First-principles data

tetragonal BiBaRb [P4/nmm, tetragonal] by PBEsol → compression modulus 15 GPa
SrWS4 [I41/a] by PBEsol → compression modulus 38 GPa
orthorhombic GaBNAs [Amm2, orthorhombic] by rev-vdW-DF2 → compression modulus 85 GPa
InGa5P4As2 [P1] by PET-OMat-S (machine-learned potential) → compression modulus 66 GPa
tetragonal ordered Rb0.5K0.5MgAs [P4mm, tetragonal] by PET-OMat-S (machine-learned potential) → compression modulus 23 GPa
trigonal ZrSrP2O8 [P-3m1, trigonal] by LDA → compression modulus 87 GPa
monoclinic MoNbTiSi6 [P2, monoclinic] by MACE-MPA-0 (machine-learned potential) → compression modulus 218 GPa
tetragonal Mg4Sr [I4/m, tetragonal] by SevenNet-l3i5 (machine-learned potential) → compression modulus 25 GPa
tetragonal CdCu2I4 [P-42m, tetragonal] by PBEsol → compression modulus 24 GPa
orthorhombic CuNiLa2 [Amm2, orthorhombic] by PBEsol → compression modulus 51 GPa
orthorhombic GaScMgO4 [Imma, orthorhombic] by PET-OMAD-S (machine-learned potential) → compression modulus 169 GPa
RbKO [F-43m] by PBEsol → compression modulus 29 GPa
tetragonal Ca2Ba2P2O [I4/mmm, tetragonal] by PBEsol → compression modulus 53 GPa
tetragonal Ag3CdAu2Pd6 [I4mm, tetragonal] by PBEsol → compression modulus 163 GPa
trigonal AlGa4InAs6 [P3m1, trigonal] by PET-MAD-S 1.6 (machine-learned potential) → compression modulus 63 GPa
cubic MgCoSb [F-43m, cubic] by MACE-MPA-0 (machine-learned potential) → compression modulus 75 GPa
rhombohedral NiAu2Ba [R-3m, rhombohedral] by MACE-MPA-0 (machine-learned potential) → compression modulus 50 GPa
K3Tl2InO6 [C2/m] by PBEsol → compression modulus 86 GPa
tetragonal Sn2CaSb [P4/mmm, tetragonal] by LDA → compression modulus 53 GPa
trigonal SnInBaH [P3m1, trigonal] by PBEsol → compression modulus 39 GPa
monoclinic Bi2SrBaO2Te3 [Cm, monoclinic] by PBEsol → compression modulus 33 GPa
hexagonal RuW4NbC6 [P-6m2, hexagonal] by PBEsol → compression modulus 378 GPa
monoclinic Al4AuMg [C2/m, monoclinic] by EAM (force field) → compression modulus 84 GPa
rhombohedral ordered CdS0.2Se0.4Te0.4 [R3m, rhombohedral] by PET-OMAD-S (machine-learned potential) → compression modulus 62 GPa
ScLu2AlO6 [C2/m] by MACE-MPA-0 (machine-learned potential) → compression modulus 170 GPa
MgAuIn [F-43m] by PET-OMAD-S (machine-learned potential) → compression modulus 66 GPa
orthorhombic MgCaSi [Pnma, orthorhombic] by PBEsol → compression modulus 53 GPa
tetragonal CdSrRb2As2 [P-4m2, tetragonal] by PET-MAD-S 1.6 (machine-learned potential) → compression modulus 24 GPa
rhombohedral HfBaTe3 [R-3c, rhombohedral] by MACE-MPA-0 (machine-learned potential) → compression modulus 46 GPa
tetragonal ordered Ba2LaAl0.5In0.5O [I4/mmm, tetragonal] by HSE06 → compression modulus 43 GPa
tetragonal ordered Sn0.375Si0.625 [I-42m, tetragonal] by SevenNet-0 (machine-learned potential) → compression modulus 60 GPa
hexagonal TlAgS [P-6m2, hexagonal] by LDA → compression modulus 57 GPa